DFT results

diamond cubic Si (space group Fd-3m), Ge on Si's site next to interstitial C, charge +1, spin 1/2, about Cs symmetry, nucleus: Si with 1 C at 1.77 Å and 2 Si at 2.29 Å, 1.77 Å from the atom with the most spin
functional: hybrid DFT (HSE06)
remark: sensitive to the k-mesh
N↑ − N↓ in the atom's Voronoi cell: 0.009 electrons
atomic s spin population ρs (PAW sphere): -0.004 electrons
atomic p spin population ρp (PAW sphere): -0.011 electrons
d contribution to the site's PAW-sphere spin magnetisation: 0.016 electrons